DFT results

Q: What does r²SCAN with spin–orbit coupling give for Co2Ir (Pnma, no. 62)?
A: The orbital contribution to the Ir magnetic moment with spins oriented along the c axis is 0.115 μ_B and the orbital contribution to the Ir magnetic moment with spins oriented along the a axis is 0.126 μ_B.